Simulation summary

compound  space group  theory  result
HfPd9Sn2  P4/mmm  r²SCAN  number of 5d electrons per hafnium atom in filled states 2.7; occupied Hf 5d band center relative to the Fermi level -3.33 eV; number of 4d electrons per palladium atom in filled states 9.3; occupied Pd 4d band center relative to the Fermi level -3.07 eV; number of 5s electrons per tin atom in filled states 1.4; occupied Sn 5s band center relative to the Fermi level -7.73 eV
La2Cu15Ag2  R-3m  r²SCAN  number of 5d electrons per lanthanum atom in filled states 2.4; occupied La 5d band center relative to the Fermi level -2.88 eV; number of 4f electrons per lanthanum atom in filled states 0.2; occupied La 4f band center relative to the Fermi level -2.40 eV; number of 3d electrons per copper atom in filled states 9.8; occupied Cu 3d band center relative to the Fermi level -3.11 eV